Calculated properties

Within rev-vdW-DF2, 2H-WSe2 [P63/mmc] (-0.75% biaxial strain in the (0001) plane) is found to have a unit-cell parameter a of 3.278 Å, a c of 13.14 Å, a theoretical density of 9.286 g/cc, a ⟨dNN⟩ of 2.542 Å, a smallest first-neighbour distance of tungsten of 2.542 Å and a distance from tungsten to the furthest atom in its first coordination sphere of 2.542 Å. Experiment gives unstrained WSe2 (P63/mmc) a density of 9.2 g/cm³. Experiment gives unstrained WSe2 (hexagonal, P63/mmc) a = 3.29, c = 12.95 Å.
Within DFT-PBEsol, Sn2Si3C4Ge [R3m] ((0001) in-plane biaxial strain of +1%) is found to have a unit-cell parameter a of 3.451 Å, a c of 42.55 Å, a theoretical density of 5.022 g/cc, a ⟨dNN⟩ of 1.999 Å, a smallest first-neighbour distance of germanium of 2.268 Å and a distance from germanium to the furthest atom in its first coordination sphere of 2.268 Å.
Gd2Ru3Ge5 [Ibam] was studied in PBE+U, where its unit-cell parameter a equals 9.931 Å, its b equals 12.53 Å and its c equals 5.814 Å.
Within DFT-PBE, CdZn3B [P6/mmm] (at 6 GPa) is found to have a unit-cell parameter a of 5.404 Å, a c of 5.638 Å, a theoretical density of 7.438 g/cc, a ⟨dNN⟩ of 2.312 Å and a Cd-site bond distance averaged over the first neighbor shell of 3.035 Å.